First-principles data

Ca3In2O6 (Pmc21), (110) surface by r2SCAN -> surface energy 1.41 J/m2